Computed values

crystal; space group; system; method; remark; result
hydroxylated MgO(111), with 13.1 bridging OH per nm²; -; band of the bend of OH bonded to Hf and three Mg (one mode per cell) at the reacting site after the step O-H* + Hf(NMe2)4 → O-Hf(NMe2)3* + HNMe2, 0.9 nm² cell; DFT (PBEsol); "such values missed their lab check in r2SCAN+rVV10; the product may have lower forms"; wave number (harmonic) 786 cm⁻¹
wurtzite AlN; P6_3mc; Al vacancy adjacent to a Sc-on-Al substitution (V_Al–Sc_Al), lowest-energy configuration for each charge state; hybrid DFT (HSE06); not checked against measurements; "shift of the defect formation energy on -1.5% hydrostatic volume change, q = -2, Fermi level pinned at the valence band maximum 216 meV; shift of the defect formation energy on +1.5% hydrostatic volume change, q = -2, Fermi level pinned at the valence band maximum -229 meV; ΔE_form (-2% biaxial strain, (001) plane, q = -2, EF at VBM) 1023 meV; ΔE_form (+2% biaxial strain, (001) plane, q = -2, EF at VBM) -1195 meV; formation energy at -1% strain under [100] uniaxial stress relative to the unstrained crystal, charge state -2, energetically most favourable orientation, Fermi level at the valence band maximum 186 meV; formation energy at +1% strain under [100] uniaxial stress relative to the unstrained crystal, charge state -2, energetically most favourable orientation, Fermi level at the valence band maximum -221 meV"
grain-boundary diffusion of Mg in the fcc Al Σ5 (001) twist boundary; -; -; DFT (PBEsol); the same calculation in r2SCAN missed its lab check; "Q ∥ [310] (incl. any defect formation) 0.91 eV; Q ∥ [-130] (incl. any defect formation) 0.96 eV; activation energy difference relative to bulk diffusion, along the easiest direction -0.41 eV; lowest grain-boundary diffusion activation energy relative to bulk, including the segregation energy -0.62 eV"
amorphous Ga-Zn oxide (Ga:Zn = 5:1); -; "O atom (bonded to 2 Ga and 1 Zn; 2.95 Å from the defect) at an O vacancy (charge +2; the missing O was bonded to 3 Ga; nearest metals Ga at 1.9 Å, Ga at 2.8 Å, Ga at 2.9 Å, Ga at 3.1 Å and Ga at 3.6 Å)"; HSE06 on r2SCAN geometries; "such values missed their lab check; a learned potential made the glass; includes a lasting rearrangement of the glass"; ¹⁷O NMR quadrupolar coupling parameter C_Q 4.52 MHz
amorphous HfO2 surface with 6.7 OH groups per square nanometer; -; "reaction O-H* + Si2Cl6 → O-Si(SiCl3)Cl2* + HCl (first ligand exchange; SiCl3 = trichlorosilyl), calculated in a cell of 1.19 square nanometers"; rev-vdW-DF2//r2SCAN+rVV10; "not checked against measurements; one patch of a glass that a learned potential made; other bonds change too"; "energy of the separated products relative to the separated reactants -0.77 eV; ΔE_rxn from separated reactants to products still adsorbed on the surface -0.95 eV; desorption energy E_des of the gaseous product 0.18 eV"
fluorinated (0001)-oriented alpha-phase Al2O3, fluorine areal density 10.2×10¹⁴ cm⁻²; -; top Al atom (originally bonded to 3 F and 3 O) carrying 1 acac (the surface has 1 F fewer), for a reconstructed variant of the surface, lateral cell area 1.37 nm²; r2SCAN+rVV10; the surface has many rebuilt forms, and lower ones may exist; "Δz(Al), outward positive -0.01 Å; remaining surface coordination of the Al atom, ligands excluded 5"
Zn monomer on Cu(110); -; -; transition-state theory on PBEsol with r2SCAN+rVV10's prefactor; the same calculation in r2SCAN+rVV10 missed its lab check on barriers; "single-path hopping rate in the second most favourable direction at 25 °C 0.28 s⁻¹; single-path hopping rate in the second most favourable direction at 100 °C 130 s⁻¹; single-path hopping rate in the second most favourable direction at 250 °C 140000 s⁻¹; single-path hopping rate in the second most favourable direction at 400 °C 7e+06 s⁻¹"
β-Si3N4; -; Ti-on-Si substitution adjacent to a C-on-Si substitution (Ti_Si–C_Si), charge -2, atom: C with 3 N at 1.41 to 1.53 Å and 1 Ti at 2.19 Å, part of the defect; PBEsol ΔSCF on r2SCAN geometries; "such values missed their lab check; the ground state's spin is unsure"; C 1s core-level binding energy shift relative to substitutional C on the Si site in charge state 0 -3.89 eV
SiO2 on Si(110); -; "O atom (bonded to 2 Si at 1.60 to 1.72 Å with an angle of 138°; 3.4 Å from the defect's centre; 0.1 Å into the amorphous SiO2 from the interface) at interstitial H (charge -1; 2.6 Å into the Si from the interface) in a stack"; r2SCAN ΔSCF on HSE06 geometries; "atoms' shifts narrowly missed their lab check; one small model of the interface"; O 1s binding energy shift with respect to the same atom without the defect -1.20 eV
InGaZnO4 in the amorphous phase; -; "O atom (bonded to 1 In, 1 Ga and 1 Zn; 2.58 Å from the defect) at an O vacancy holding one H (charge -1; as H on metal; the missing O was bonded to 3 In and 1 Zn; nearest metals In at 2.1 Å, In at 2.1 Å, In at 2.4 Å, Zn at 2.4 Å and Zn at 3.0 Å)"; HSE06 on r2SCAN geometries; "such values missed their lab check; a learned potential made the glass; it may ionize in a larger cell; metals trap two of the electrons, and in HSE06 such forms are almost never as stable as charge +1"; ¹⁷O NMR quadrupolar coupling parameter C_Q 4.71 MHz
reaction CH3* → CH2* + H* on Si-terminated NiSi2(111) precovered with 3.5 CH3 per nm²; -; 1.15 nm² of surface per periodic cell; harmonic transition-state theory on r2SCAN+rVV10//rev-vdW-DF2; the same calculation in rev-vdW-DF2 missed its lab check on clean surfaces' barriers; "200 °C forward rate constant, log10(k/s⁻¹) -4.0; 300 °C forward rate constant, log10(k/s⁻¹) -1.2; 400 °C forward rate constant, log10(k/s⁻¹) 0.8; 300 °C reverse rate constant per site at unit coverages, log10(k/s⁻¹) 6.2"
adsorbate-free Mo (110) facet; -; "Ni atom (in C10H9Ni; bonded to 4 C, and to 4 Mo of the surface) of reacted NiCp2 (split into C10H9Ni (on Mo) and H (on Mo)), adsorbed at a surface density of 0.89 × 10¹⁴ per cm²"; PBEsol ΔSCF on r2SCAN+rVV10 geometries; "its lab check passed, but had no case like this; its calibration, in a metal, may not carry over; other products may be lower; less sure for a transition metal in a compound"; Ni 2p3/2 binding energy (referenced to the Fermi level, calibrated to one measured line) 853.21 eV